Crystal; Symmetry; System; Method; Remark; Energy of formation [eV]
ordered Ga1.5Al0.5O3; R3, No. 146; V_O[0] center (site 1 of 2), 40-atom cell, chemical potentials of the pure elements; DFT (PBE); -; 4.6
Sb2SeTe2; P1, No. 1; V_Sb[0] center (site 6 of 6), 30-atom cell, chemical potentials of the pure elements; PET-MAD-S 1.6+D3(BJ) (machine-learned potential); -; 1.3
RuRhAl2; P4/mmm, No. 123; V_Ru[0] center, 32-atom cell, chemical potentials of the pure elements; PET-MAD-S 1.6 (machine-learned potential); -; 1.6
TaC; P63mc; neutral C vacancy (site 2 of 2), 32-atom cell, Ta-rich; PET-OMAD-S (machine-learned potential); -; 1.1
Mo3ReS8; Pmm2, No. 25; V_S[0] center (site 4 of 4), 24-atom cell, chemical potentials of the pure elements; r2SCAN+D3(BJ); -; 2.0
HfZrTiN3; P3m1; neutral N vacancy (next to 3 Ti and 3 Zr), 24-atom cell, from the pure elements; DFT (PBE); -; 2.9
YB6; Pm-3m, No. 221; V_B[0] center, 28-atom cell, B-rich growth conditions; DFT (PBEsol); -; 2.9
ordered Mg0.5Cd0.5Se0.25Te0.75; Pmmm, No. 47; Cd_Mg[0] center, 32-atom cell, chemical potentials of the pure elements; r2SCAN meta-GGA; -; 1.3
HgBa2CuO4; P4/mmm, No. 123; V_Ba[0] center, 32-atom cell, chemical potentials of the pure elements; DFT-LDA; -; 7.3
GeSn5N8; F-43m; neutral N vacancy (next to 1 Ge and 3 Sn), 28-atom cell, from the pure elements; DFT (PBE); doubtful: it includes the strain energy of another functional's geometry; 0.9
WMoSi4; Cmme; neutral Mo-on-W antisite, 36-atom cell, from the pure elements; PET-OMat-S (machine-learned potential); -; -0.5
Ga2NP; R3m, No. 160; P_N[0] center, 28-atom cell, chemical potentials of the pure elements; PET-MAD-S 1.6 (machine-learned potential); -; -0.5
MgCd3Zn2S6; P3m1; neutral Mg-on-S antisite (site 4 of 6), 36-atom cell, from the pure elements; MACE-MPA-0+D3(BJ) (machine-learned potential); -; 5.0
stishovite (SiO2); P42/mnm, No. 136; H_i[0] center, 24-atom cell, O-rich growth conditions; MACE-MPA-0 (machine-learned potential); -; 1.7
Ga2InP2As; Cm, No. 8; V_P[0] center, 30-atom cell, chemical potentials of the pure elements; PET-OMat-S (machine-learned potential); -; 2.7
LaIrSi3; I4mm, No. 107; V_Si[0] center (5-fold site), 25-atom cell, chemical potentials of the pure elements; DFT (PBE); -; 1.9
NiSi2; Fm-3m; neutral Si interstitial, 24-atom cell, Si-rich; PET-OMat-S (machine-learned potential); -; 4.0
ordered Hf0.5Zr0.25Ti0.25O2; C2/m, No. 12; Ti_Hf[0] center, 36-atom cell, chemical potentials of the pure elements; PET-OMat-S+D3(BJ) (machine-learned potential); -; 1.7
GeBi2Sb2Te7; P3m1, No. 156; V_Sb[0] center (site 1 of 2), 36-atom cell, chemical potentials of the pure elements; rVV10; -; 2.0
ordered LiTa0.5Nb0.5O3; R3, No. 146; O_i[0] center, 40-atom cell, chemical potentials of the pure elements; DFT (PBEsol); -; 1.6
ordered In0.5Ga0.25Al0.25P; P-42m, No. 111; In_Ga[0] center, 32-atom cell, chemical potentials of the pure elements; DFT (PBE); -; 0.3
fluorite-type LuH2; -; C_i[0] center, 24-atom cell, H-rich growth conditions; optB88-vdW; -; 1.3
HfTi2NbN4; P3m1; neutral Hf vacancy, 32-atom cell, from the pure elements; PET-OMat-S (machine-learned potential); -; 2.7
ordered In0.5Al0.5P0.5As0.5; R3m, No. 160; P_In[0] center, 28-atom cell, chemical potentials of the pure elements; DFT (PBE); -; 1.5